First-principles data

[r²SCAN] GeBi2Se4 (R3m, rhombohedral), two-dimensional (2D) nanosheet, 1 layer thick (remark: doubtful: it includes the strain energy of another functional's geometry): E_f = -0.31 eV/atom
[PBE0@PBE] AlOF (Pmmn, orthorhombic), two-dimensional (2D) nanosheet, 1 layer thick: E_vac − E_CBM = 1.40 eV